reduced-density amorphous InGaZnO4 (ρ = 5.53 g cm⁻³), O atom (bonded to 2 In and 1 Zn; 2.56 Å from the defect) at an O vacancy holding one H (charge -1; as H on metal; the missing O was bonded to 3 In and 1 Zn; nearest metals In at 1.7 Å, Zn at 2.0 Å, In at 2.5 Å, In at 2.7 Å and In at 2.8 Å) by r2SCAN meta-GGA (remark: such values missed their lab check; a learned potential made the glass; it may ionize in a larger cell; metals trap two of the electrons, and in HSE06 such forms are almost never as stable as charge +1) => quadrupole coupling C_Q of ¹⁷O 4.15 MHz, field-gradient asymmetry η 0.53